DFT results

Li2GaBC2 [P-6m2] by SevenNet-0 (machine-learned potential) => elastic modulus C11 210.3 GPa, elastic modulus C12 246.4 GPa, elastic modulus C13 16.35 GPa, elastic modulus C33 130.9 GPa, elastic modulus C44 35.84 GPa